First-principles data

When SnRbClF2 (#8) is calculated with evGW0, the calculated bandgap is 5.78 eV. When Rb2NaCuF6 (Fm-3m) is calculated with r²SCAN, the calculated bandgap is 2.10 eV.